Calculated properties

Q: What does r²SCAN give for Pd(SeO3)2 (#14) (temp. 600 K)?
A: The frequency below which heat is carried (50%) is 50 cm-1 and the frequency below which heat is carried (90%) is 138 cm-1.

Task: estimate the r²SCAN result for HoHO (#216) (temp. 600 K).
Answer: frequency below which heat is carried (50%) 95 cm-1 and frequency below which heat is carried (90%) 156 cm-1

Q: What does r2SCAN+U+rVV10 give for InCrCl6 (#5) (temp. 300 K)?
A: The frequency below which heat is carried (50%) is 39 cm-1 and the frequency below which heat is carried (90%) is 86 cm-1.

Q: What does r²SCAN give for Ca2NBr (R-3m) (at 300 K)?
A: The frequency below which heat is carried (50%) is 83 cm-1 and the frequency below which heat is carried (90%) is 222 cm-1.

Task: estimate the r²SCAN result for HoWB4 (#55) (temp. 300 K).
Answer: frequency below which heat is carried (50%) 86 cm-1 and frequency below which heat is carried (90%) 141 cm-1

Q: What does r²SCAN give for TiRu3O8 (#71) (temp. 300 K)?
A: The frequency below which heat is carried (50%) is 89 cm-1 and the frequency below which heat is carried (90%) is 217 cm-1.

Task: estimate the r²SCAN result for Ca3In2P4 (#58) (temp. 300 K).
Answer: frequency below which heat is carried (50%) 44 cm-1 and frequency below which heat is carried (90%) 178 cm-1

Q: What does r²SCAN give for Na5TaO5 (#15) (temp. 300 K)?
A: The frequency below which heat is carried (50%) is 53 cm-1 and the frequency below which heat is carried (90%) is 204 cm-1.

Task: estimate the r²SCAN result for KCr5S8 (C2/m) (at 600 K).
Answer: frequency below which heat is carried (50%) 109 cm-1 and frequency below which heat is carried (90%) 214 cm-1

Q: What does r2SCAN+U give for BiNiTaO6 (#102) (temp. 300 K)?
A: The frequency below which heat is carried (50%) is 61 cm-1 and the frequency below which heat is carried (90%) is 181 cm-1.

Task: estimate the r²SCAN result for Cu2InBS4 (#82) (temp. 300 K).
Answer: frequency below which heat is carried (50%) 48 cm-1 and frequency below which heat is carried (90%) 69 cm-1

Q: What does r²SCAN give for Mn2Ge (P63/mmc) (at 600 K)?
A: The frequency below which heat is carried (50%) is 99 cm-1 and the frequency below which heat is carried (90%) is 196 cm-1.